Calculated properties

When a defect pair of an O dopant on a Se site and H in an interstitial position in 2H-tungsten diselenide in #194 (2H polytype, at the measured lattice, charge +1, C3v symmetry, atom: the defect's H, with 1 O as neighbours) is calculated with DFT (r2SCAN), the Einstein frequency along the stiffest axis (all other atoms fixed) is 3517 cm^-1, the single-atom vibrational frequency along the axis of intermediate stiffness with all other atoms frozen is 762 cm^-1 and the lowest vibrational wavenumber from the single-atom partial Hessian (all other atoms frozen) is 760 cm^-1.
When antisite N on the B sublattice in boron nitride in #216 (charge +1, C3v symmetry, atom: the defect's N, with 3 N as neighbours) is calculated with PBEsol at r2SCAN's lattice, the Einstein frequency along the stiffest axis (all other atoms fixed) is 845 cm^-1.